Computed values

Calculations on gas-phase dissociative attachment (e + Pt(C2H4)(CO)2 → C2H4 + Pt(CO)2⁻) with ωB97M-V//ωB97X-D3(BJ) (remark: not checked against measurements) yield a thermochemical threshold energy at 0 K of 0.30 eV.